Q: What does GLLB-SC give for the (10-10) surface of wurtzite ZnSe (P63mc) (13.8 Å film)?
A: The theoretical E_gap is 2.9 eV.
In experiments on bulk ZnSe (wurtzite, P63mc), the band gap is 2.83 eV.

Q: What does PBE+D3(BJ) give for a sheet of Sb2Se2Te (R3m) (3 layers) (remark: doubtful)?
A: The electron affinity χ is 4.2 eV.

Q: What does r²SCAN give for Ta on the Zr site in cubic cesium zirconium iodide (site fraction 1/4)?
A: The unit-cell parameter a is 11.79 Å, the average bond length at the dopant site (6 nearest neighbors) is 2.801 Å and the relative change in volume per atom is -0.914 %.

Task: estimate the PET-OMat-S (machine-learned potential) result for Ti5CN4 (Immm).
Answer: atomic volume 10 A^3/atom

Task: estimate the r2SCAN+D3(BJ) result for a sheet of 4H-SnS2 (P63mc) (2 layers).
Answer: theoretical smallest direct gap 2.084 eV
When bulk SnS2 (CdI2 type (C6), P-3m1) is measured, the smallest direct gap is 2.88 eV (direct transition, optical absorption).

Q: What does GGA-PBE give for La3YN4 (Pm-3m)?
A: The E_form is -1.4 eV atom⁻¹.

Task: estimate the r2SCAN+D4 result for a 2D slab of InBiSe₂Te (#160) (thickness of 2 layers) (remark: doubtful).
Answer: electron affinity χ 5.0 eV

Q: What does GGA-PBE give for a sheet of Al2SeS?
A: The electron affinity χ is 3.9 eV.

Task: estimate the PW91 result for Zn on the Al site (next to 3 As and 1 P) in ordered AlP₀.₅As₀.₅ (#160) (site fraction 1/16) (remark: doubtful: the moment doesn't fit the electron count, so bands are partly filled on this k-mesh).
Answer: total magnetization of the cell 0.553 μ_B and maximum spin magnetic moment on a single atom 0.053 μ_B

Q: What does r²SCAN give for the (110) surface of W2Mo (Cmme) (6.4 Å film)?
A: The average DOS within approximately ±0.2 eV of the Fermi level is 0.885 states/eV per atom.

Task: estimate the r²SCAN result for In₂PBr (#31).
Answer: conduction-band effective mass 0.38 mₑ

Q: What does EAM (force field) give for Pt₃Co₂Fe (#123)?
A: The shear modulus (VRH average) is 63.04 GPa, the Young's modulus (Voigt–Reuss–Hill average) is 173.1 GPa, the elastic modulus C11 is 337.2 GPa, the elastic modulus C12 is 159.1 GPa, the elastic modulus C13 is 205.3 GPa and the elastic modulus C33 is 243.7 GPa.

Task: estimate the r²SCAN result for the (110) surface of AlN (F-43m) (4.7 Å film).
Answer: ionization energy 5.3 eV
Experiment gives AlN (P63mc) an ionisation energy of 9.5 eV (air-exposed epitaxial film, unchanged after sputter and anneal, synchrotron ARUPS).

Q: What does GGA-PBEsol give for silicon (#166) (with -2% equibiaxial strain applied parallel to (111))?
A: The unit-cell parameter a is 3.766 Å and the lattice parameter c is 9.507 Å.

Task: estimate the r²SCAN result for silver aluminum telluride (#122).
Answer: unit-cell parameter a 6.375 Å and lattice parameter c 12.10 Å
Experiment gives it a = 6.309, c = 11.85 Å (chalcopyrite, 298 K).

Task: estimate the r²SCAN result for GaAlAs2 (Pmn21).
Answer: E_form -0.5 eV atom⁻¹

Task: estimate the GGA-PBEsol result for Bi on the Se site (site 2 of 3) in ordered CdS₀.₂₅Se₀.₇₅ (#156) (site fraction 1/12) (remark: doubtful: the moment doesn't fit the electron count, so bands are partly filled on this k-mesh).
Answer: total magnetization of the cell 0.668 μ_B and maximum spin magnetic moment on a single atom 0.189 μ_B

Task: estimate the r²SCAN result for a 2D slab of 1T-titanium diselenide (thickness of 3 layers).
Answer: vacuum work function 5.5 eV

Task: estimate the GGA-PBE result for antifluorite potassium hexachloroplatinate.
Answer: theoretical largest energy gap near the Fermi level 1.720 eV and theoretical energy gap between occupied and unoccupied states 1.720 eV

Q: What does SevenNet-l3i5+D3(BJ) (machine-learned potential) give for Ge on the Ga site (site 1 of 4) in ordered GaSe₀.₇₅S₀.₂₅ (#156) (site fraction 1/16)?
A: The substitution energy E_sub is 0.5 eV.

Q: What does GGA-PBEsol give for tin dioxide(0001) (#152) (8.3 Å thin film)?
A: The electron affinity χ is 5.6 eV.
Measurements on SnO2 (phase not stated) find an electron affinity of 4.3 eV (conduction band minimum relative to vacuum).

Q: What does EAM (force field) give for AgAl4 (R-3m)?
A: The atomic volume is 17 A^3/atom.

Task: estimate the HSE result for a 2D slab of ordered BiSbS₁.₅Te₁.₅ (#8) (number of layers: 1).
Answer: theoretical E_gap 1.2 eV

Q: What does GGA-PBE give for In on the Si site in zinc silicate (#122) (site fraction 1/4) (remark: doubtful: it includes the strain energy of another functional's geometry)?
A: The substitution energy E_sub is 6.7 eV.